Computed values

| formula | case | method | remark | rising-edge energy at 0.25 Mb in the O K-edge absorption spectrum [eV] | O K-edge XAS centroid (528–548 eV) [eV] | position of the 1st of 5 absorption peaks at the O K edge [eV] | position of the 2nd of 5 oxygen K-edge absorption peaks [eV] | O K-edge absorption peak energy (3rd of 5 peaks) [eV] | location of the 4th of 5 maxima in the O K-edge absorption cross-section [eV] |
|---|---|---|---|---|---|---|---|---|---|
| underdense amorphous InGaZnO₄ of density 4.75 g/cm³ | O atom (neighbours Ga at 1.88 Å (which has 4 O), In at 2.14 Å (5 O), In at 2.19 Å (5 O)), quenched, defect-free, sample ID 4, 1 eV broadening applied, energy calibrant: measured ZnO peak | LAK with a full core hole on r2SCAN geometries | such values missed their lab check; a learned potential made the glass | 531.56 | 538.29 | 534.0 | 536.3 | 538.7 | 540.8 |